When a Zn atom (bonded to 3 O; to 4 O without the defect; 2.84 Å from the defect) at interstitial H (charge -1; as a hydroxyl; nearest metals Zn at 2.5 Å, Zn at 2.6 Å, Ga at 2.7 Å, Zn at 2.7 Å and Ga at 2.7 Å) in amorphous Ga-Zn mixed oxide with a molar Ga-to-Zn ratio of 1:2 is calculated with LAK on r2SCAN geometries (remark: such values missed their lab check; a learned potential made the glass; metals trap two of the electrons, and in HSE06 such forms are almost never as stable as charge +1; includes a lasting rearrangement of the glass), the quadrupole coupling C_Q of ⁶⁷Zn is 49.5 MHz.